| Compound | Functional | Minimum distance across the interface d$_{min}$ [Å] | Interface dipole [eV] |
|---|---|---|---|
| Zr (0001) (P6$_3$/mmc)/BaO (100) (Fm-3m) stack | r²SCAN+rVV10 | 2.03 | 3.46 |
| ZrS (001) (P4/nmm)/SrGa$_4$O$_7$ (110) (C2/c) stack | r²SCAN+rVV10 | 1.99 | 0.13 |
| Pd (110) (Fm-3m)/CrN (100) (Fm-3m) stack | r²SCAN+rVV10 | 2.17 | 1.24 |
| Y$_2$C (0001) (R-3m)/HfSiO$_4$ (100) (I4$_1$/amd) stack | r²SCAN+rVV10 | 2.36 | 0.24 |
| I4/mmm Pt2Si(100) on R-3 CaSnF6(01-12) | r²SCAN+rVV10 | 2.66 | -0.24 |
| V$_3$S (110) (I-42m)/AgInTe$_2$ (001) (I-42d) stack | r²SCAN+rVV10 | 2.62 | -1.13 |
| Pd$_2$Si (0001) (P-62m)/InGaO$_3$ (0001) (P6$_3$/mmc) stack | r²SCAN+rVV10 | 1.65 | -0.19 |
| Zr$_5$Al$_3$C (10-10) (P6$_3$/mcm)/TiO$_2$ (112) (I4$_1$/amd) stack | r²SCAN+rVV10 | 1.82 | -0.81 |
| Ni$_2$Si (001) (Pnma)/BaZnF$_4$ (010) (Cmc2$_1$) stack | r²SCAN+rVV10 | 1.92 | 1.36 |
| Sm (0001) (P6$_3$/mmc)/BaSiN$_2$ (010) (Cmce) stack | r²SCAN+rVV10 | 2.58 | 3.46 |
| In (001) (I4/mmm)/ZrO$_2$ (001) (P4$_2$/nmc) stack | r²SCAN+rVV10 | 2.43 | -0.23 |
| CoSi (110) (P2$_1$3)/ZnSnSb$_2$ (110) (I-42d) stack | r²SCAN+rVV10 | 2.48 | 0.51 |